Computed values

Compound & Space group & Functional & θ$_{D}$^el [K] \\
\hline
In$_{2}$BiTe & R$\bar{3}$m & LDA & 179.3 \\
Y$_{3}$LuGaB$_{3}$ & Cm & MACE-MPA-0 (machine-learned potential) & 299.3 \\